DFT results

Crystal & Space group & Method & Remark & Magnetic moment [μB/atom] \\
\hline
Al₂ScSi₂ & P3̄m1 & r2SCAN meta-GGA & - & 0.0 \\
IrSb₂ & P2₁/c & r2SCAN+rVV10 & - & 0.0 \\
CuDy₂Ga₂O₇ & Pnnm & r2SCAN meta-GGA & 4f moments left out & 0.0 \\
Mg₃S₅Zr₂ & P6₃/mmc & r2SCAN meta-GGA & - & 0.0 \\
ZnAlPS & R3m & r2SCANh & - & 0.0 \\
CsNb14P7S14 & P-6 & r2SCAN+rVV10 & - & 0.0 \\
ClCu₂F₃ & Cmc2₁ & HSE06+D3 & - & 0.0 \\
Br₃LuTb & Pbam & r2SCAN+rVV10 & 4f moments left out & 0.0 \\
LaNO₄ & R32 & r2SCAN meta-GGA & - & 0.0 \\
Co₂Sb₂ScTa & I4̄2d & r2SCAN meta-GGA & - & 0.0 \\
BCa₂HN₂ & P4/nmm & r2SCAN meta-GGA & - & 0.0 \\
Mo₃Nb₃Te₈ & R3 & r2SCAN+rVV10 & - & 0.0 \\